Crystal & Case & Functional & Remark & ΔE relative to R3m [meV atom⁻¹] \\
\hline
2H-carborundum & started as wurtzite & SCAN & doubtful: it includes the strain energy of another functional's geometry & 2.58 \\